Simulation summary

a Si-centred dangling bond with mixed Si₂Ge back-bonding in HfO₂/SiO₂/Si₀.₅Ge₀.₅(001) strained to Si (0.6 Å into Si₀.₅Ge₀.₅ from interface 1 (top (001) face of Si₀.₅Ge₀.₅, in contact with SiO₂)) was studied in HSE06 (remark: one site in one model; this method failed its lab check on Si and SiC), where its 0/-1 CTL relative to the Si₀.₅Ge₀.₅ VBM equals 0.30 eV.
A Zn atom (with a share of the trapped electrons; neighbours O at 1.95, 2.09 and 2.10 Å; nearest metal Zn at 2.46 Å; 3.05 Å from the defect) at interstitial H (charge -1; as a hydroxyl; nearest metals Zn at 2.5 Å, Zn at 2.6 Å, Zn at 2.7 Å, Zn at 3.0 Å and Zn at 3.0 Å) in a-GaZnO (Ga:Zn = 1:5) was studied in LAK on r2SCAN geometries (remark: such values missed their lab check; a learned potential made the glass; it may ionize in a larger cell; metals trap two of the electrons, and in HSE06 such forms are almost never as stable as charge +1), where its ⁶⁷Zn quadrupolar coupling constant C_Q equals -16.2 MHz and its electric-field-gradient (EFG) asymmetry η equals 0.81.
the transition state of the gas-phase silylation ZnCl2 + SiHCl3 → Zn(SiCl3)Cl + HCl (singlet path) was studied in ωB97X-D3(BJ), where its forming H–Cl bond length equals 1.32 Å and its MBO(H···Cl) for the bond being formed equals 0.83.
Within PBE0-D3(BJ)/SMD//B3LYP-D4, the aqueous cleavage of the Si-Ge bond of Si(GeH3)F2-GeH3 (a cluster model of SiGe) by F⁻ (3 further explicit waters, etchant at 1 mol/L, associative path) (remark: this method missed its lab check; the change with temperature is unreliable; ωB97M-V's barriers for Ge and SiGe are far above those from measured etch rates) is found to have a log10 of the Eyring rate constant per bond (s⁻¹) at 80 °C and 1 M etchant of 4.2.
the gas-phase reaction SiMe2(NMe2)2 → SiMe2(NMe2) + NMe2 was studied in a collision-limit estimate on CCSD(T)//PBE0-D3(BJ) (remark: not checked against measurements), where its log10 k_∞ (s⁻¹), upper bound, 200 °C equals -24.1, its log10 k_∞ (s⁻¹), upper bound, 300 °C equals -16.3 and its log10 k_∞ (s⁻¹), upper bound, 400 °C equals -10.9.
Within r2SCAN, an In atom (with a share of the trapped electrons; neighbours O at 2.13, 2.13 and 2.14 Å; nearest metal In at 2.76 Å; 3.46 Å from the defect) at interstitial H (charge -1; as a hydroxyl; nearest metals Zn at 2.4 Å, Zn at 2.4 Å, Ga at 3.1 Å, In at 3.4 Å and Ga at 3.4 Å) in amorphous In-Ga-Zn oxide (In:Ga:Zn = 1:1:4) (remark: not checked against measurements; a learned potential made the glass; metals trap two of the electrons, and in HSE06 such forms are almost never as stable as charge +1; without the cell's charged background, about 0.2 eV higher per unit of positive charge; with the core hole its sign may differ) is found to have an initial-state In 1s core-level binding energy shift relative to the In average in the defect-free film of 0.24 eV and a ΔE_B(In 1s, initial state) with respect to the same site in the defect-free cell of 0.10 eV.
A substitutional Os impurity at the Zn site (Os_Zn) in wurtzite ZnO (defect charge of +2) was studied in r2SCAN (remark: such values missed their lab check), where its initial-state O 1s BE shift vs. the perfect crystal (avg. of 3 atoms, 1.9 Å from defect center) equals 2.01 eV, its initial-state O 1s BE shift vs. pristine bulk (one atom, 2.1 Å from defect center) equals 1.15 eV and its initial-state O 1s BE shift vs. pristine bulk (one atom, 2.2 Å from defect center) equals 1.15 eV.
Within ωB97M-V//ωB97X-D3(BJ), gaseous ZrCpH3 (name: (cyclopentadienyl)trihydridozirconium) is found to have a cation relaxation energy (E_rearranged − E_neutral geometry) of -2.58 eV and an anion relaxation energy (E_relaxed − E_neutral geometry) of -0.29 eV.